Simulation summary

At the transition-state theory on optB88-vdW//r2SCAN+rVV10 (no better than guessing on published processes) level, the initial uptake of tricarbonyl(trimethylenemethane)ruthenium with no inhibitor on clean Ru(0001) vs. GaN(0001) with 75% of the surface Ga atoms terminated by OH and 25% by H2O (p_precursor = 10 Pa) (remark: r2SCAN+rVV10 missed its lab check on sticking probabilities; first steps on ideal surfaces, not a film's selectivity; the limits are for a further step that takes 1 s or no time; the slab has a lower form; this approach missed its lab check on selectivity; uptake on Ru(0001) may be too high) shows a minimum log10 ratio of the uptake rate on Ru(0001) to that on GaN at 150 °C of 13.3, a minimum log10 ratio of the uptake rate on Ru(0001) to that on GaN at 250 °C of 11.7, a minimum log10 ratio of the uptake rate on Ru(0001) to that on GaN at 350 °C of 10.6, an upper end of the range of log10(rate on Ru(0001) / rate on GaN) for uptake at 150 °C of 16.9, an upper end of the range of log10(rate on Ru(0001) / rate on GaN) for uptake at 250 °C of 14.5 and an upper end of the range of log10(rate on Ru(0001) / rate on GaN) for uptake at 350 °C of 12.7.